Within DFT-HSE06, In3GaAl2P6 [P1] (remark: doubtful: it includes the strain energy of another functional's geometry) is found to have an excess enthalpy over a mechanical mixture of Imm2 Ga2AlP3 and Imm2 In2AlP3 of 7.085 meV per atom.
InGaAlP3 [Cm] was studied in DFT-HSE06 (remark: doubtful: it includes the strain energy of another functional's geometry), where its excess enthalpy over a mechanical mixture of Imm2 Ga2AlP3 and Imm2 In2AlP3 equals 7.328 meV per atom.